DFT results

formula & symmetry & system & functional & remark & result \\
\hline
LuScO$_{3}$ & P6$_{3}$/mmc & (11$\bar{2}$0) slab, film thickness 3.5 Å & TM & - & ionisation energy 5.59 eV \\
Co$_{6}$Pd & I4/mmm & (100) slab, film thickness 6.3 Å & PBEsol & - & density of states within about 0.2 eV of the Fermi energy 1.161 states/eV per atom; spin polarization around the Fermi energy -71.49 %; largest atomic spin magnetic moment 1.931 Bohr magnetons \\
Mo$_{4}$SSe$_{2}$Te$_{5}$ & Cm & neutral Mo-site vacancy (site 3 of 4), simulation box of 24 atoms & HSE06 & - & computed energy separation between the highest filled and lowest empty states 0.000 eV \\
Zr$_{3}$SSe$_{4}$Te & P3m1 & P atom occupying a S lattice site, 1 of 4 replaced & r2SCAN+D3(BJ) & - & a-axis lattice constant 3.787 Å; c-axis lattice parameter 18.75 Å; mean dopant–neighbour distance over the 3 closest atoms 2.525 Å; relative variation of the volume per atom -0.211 % \\
Mg$_{8}$AuAl$_{2}$ & Immm & (001) slab, film thickness 14.3 Å & r2SCAN+rVV10 & - & E$_{vac}$ − E$_{F}$ 4.10 eV \\
In$_{2}$Ga$_{6}$AsSb$_{7}$ & P1 & Sn atom occupying an In lattice site (site 2 of 2), 1 of 6 replaced & optB86b-vdW & doubtful: it includes the strain energy of another functional's geometry & ΔE$_{sub}$ 0.35 eV \\
Ti2VSi6 & C222 & - & r2SCAN & - & a-axis lattice constant 4.636 Å; lattice constant b 8.078 Å; c-axis lattice parameter 6.468 Å \\
TiVRu$_{4}$Ni$_{2}$ & Cmmm & - & PBEsol & - & density of states within about 0.4 eV of the Fermi energy 0.891 states/eV per atom; energy relative to the composition-weighted average of VRu$_{2}$Ni and TiRu$_{2}$Ni in their P4/mmm forms -3.371 meV per atom \\
L21 ScAu$_{2}$Al & - & neutral Au-site vacancy, simulation box of 32 atoms & r2SCAN & - & average outward movement of the atoms coordinating the defect site -0.036 Å; maximum host-atom displacement Δr$_{max}$ 0.104 Å \\
TaWMo$_{2}$ & P4/mmm & - & PET-MAD-S 1.6 (machine-learned potential) & - & atomic volume 16.3 Å³ per atom \\
Ga$_{2}$AlAsSb$_{2}$ & Pm & In atom occupying a Ga lattice site (site 1 of 4), 1 of 8 replaced & HSE06 & - & computed largest E$_{g}$ near the Fermi energy 0.525 eV; computed energy separation between the highest filled and lowest empty states 0.525 eV \\
InTeI & C2/m & Br atom occupying an I lattice site, 1 of 12 replaced & LDA & - & computed largest E$_{g}$ near the Fermi energy 1.015 eV; computed energy separation between the highest filled and lowest empty states 1.015 eV \\
monoclinic LiFeW2O8 & C2/c & Ti_Fe center, 1/4 substitution & r2SCAN & not the ground state & a-axis lattice constant 9.305 Å; lattice constant b 11.46 Å; c-axis lattice parameter 4.902 Å; mean dopant–neighbour distance over the 6 closest atoms 1.977 Å; relative variation of the volume per atom 0.449 % \\
BaCuN & P4$_{2}$/mmc & neutral N-site vacancy, simulation box of 24 atoms & r2SCAN & - & average outward movement of the atoms coordinating the defect site 0.046 Å; maximum host-atom displacement Δr$_{max}$ 0.046 Å \\
CoNiGe$_{4}$ & Fmmm & Si atom occupying a Ge lattice site, 1 of 16 replaced & r2SCAN & - & ΔE$_{sub}$ -0.24 eV \\
MgPt$_{2}$ & I4$_{1}$/amd & - & r2SCAN+SOC & - & density of states within about 0.4 eV of the Fermi energy 0.449 states/eV per atom \\
InGa$_{2}$P$_{3}$ & C2/m & - & rMS-RPBEl & doubtful: it includes the strain energy of another functional's geometry & formation energy from the elements -0.19 eV/atom \\
RbGaP & C2/m & (010) slab, film thickness 9.9 Å & PBEsol & - & ionisation energy 2.50 eV \\
Zr2Ti3VC6 & P4/mmm & Hf substituting for Zr, 1 in 8 & vdW-DF2 & - & density of states within about 0.4 eV of the Fermi energy 0.296 states/eV per atom \\
Sr$_{2}$RhNi$_{3}$Sb$_{4}$ & P$\bar{4}$m2 & - & r2SCAN & - & density of states within about 0.4 eV of the Fermi energy 0.596 states/eV per atom \\
beta-AgAlO$_{2}$ & - & H atom occupying an O lattice site (2-fold site), 1 of 16 replaced & HSE06 & - & ΔE$_{sub}$ 5.09 eV \\
ScPdAg & I4mm & (110) slab, film thickness 9.7 Å & PBEsol & - & E$_{vac}$ − E$_{F}$ 3.95 eV \\
MgCdZn$_{4}$S$_{6}$ & R3 & - & r2SCAN & - & a-axis lattice constant 6.747 Å; c-axis lattice parameter 19.16 Å \\
Hf$_{2}$ZrTl$_{6}$Ga$_{3}$ & Fmmm & - & PBEsol & - & bulk elastic modulus 84 GPa \\